First-principles data

At the r2SCAN-D4/SMD//B3LYP-D4 with no outer waters and a literature proton hydration energy level, the aqueous equilibrium C6H7NO6²⁻ ⇌ C6H6NO6³⁻ + H⁺ (ligand, in any protonation state: nitrilotriacetate) (remark: the same calculation in ωB97M-V/SMD missed its lab check; the method's mean absolute error on like measurements is 3.4 log units) shows an acid dissociation constant (pKa) at 25 °C of 17.7.